Calculated properties

In7GaAs6Sb2 (Pm), Hg substituting for In (site 6 of 7), 1 in 14; hybrid DFT (HSE06); calculated gap between filled and empty levels 0.000 eV
AuSi2SrZn (I-4m2); r2SCAN+SOC (remark: doubtful: it includes the strain energy of another functional's geometry); formation energy -0.48 eV/atom
La2ScZrAs4 (P2/m), neutral La vacancy (site 2 of 2), 32-atom cell, from the pure elements; PET-OMat-S (machine-learned potential); formation energy 4.20 eV
GaRu4SiV2 (P42/mmc); optB88-vdW (remark: doubtful: it includes the strain energy of another functional's geometry); energy of mixing from VRu2Ga and VRu2Si in the P42/mmc structure -14.41 meV/atom
AsS2Sb2 (C2/m), Si_As, substituted fraction x = 1/6; r2SCAN+rVV10 (remark: doubtful: it includes the strain energy of another functional's geometry); substitution energy 1.02 eV
PdPt2Ti2 (P4/mbm), H_i (q = 0), 30-atom supercell; hybrid DFT (HSE06); density of states within about 0.4 eV of the Fermi level 0.394 states/eV per atom
Ag2InSr5 (Fmmm), Ba_Sr (9-fold site), substituted fraction x = 1/20; hybrid DFT (HSE06); density of states within about 0.4 eV of the Fermi level 0.641 states/eV per atom
AlGa3In4Se8 (P-42m), V_Se (q = 0) (next to 2 Ga), 32-atom cell, μ_i = μ_i(pure element); DFT (r2SCAN); formation energy 2.22 eV
HfZr5GaBi2 (Amm2); DFT (r2SCAN); density 9.130 g/cm³; mean distance to the nearest neighbour 2.876 Å; lattice constant a 3.990 Å; lattice constant b 13.32 Å; lattice constant c 7.681 Å; mean distance from Hf to its 11 nearest neighbours 3.126 Å
AsBa2HgSb (P-1); M05-2X; calculated widest gap near the Fermi level 2.635 eV; calculated gap between filled and empty levels 2.635 eV
CaO6V2 (C2/c), (001) facet, film thickness 11.1 Å; DFT (r2SCAN); electron affinity 4.09 eV
AlCo2Ru (Fm-3m), (110) facet, film thickness 8.2 Å; DFT (PBEsol); work function 4.98 eV
AsCu2NiS4 (I-42m); DFT (PBEsol); formation energy -0.25 eV/atom
Co4Fe (P-3m1), (0001) facet, film thickness 20.2 Å; DFT (r2SCAN); density of states within about 0.2 eV of the Fermi level 0.777 states/eV per atom; spin polarisation near the Fermi level -67.65 %; largest spin moment on one atom 2.854 μB
CaIn2O6Ti (R3), V_Ti (q = 0), 40-atom cell, μ_i = μ_i(pure element); hybrid DFT (HSE06) (remark: doubtful: it includes the strain energy of another functional's geometry); formation energy 16.87 eV
MnPtTe4 (P2/m); BEEF-vdW; magnetic moment 0.40 μB/atom